Simulation summary

B7NP6 (R3m) / MACE-MPA-0 (machine-learned potential) / mean atomic volume 10.8 Å3/atom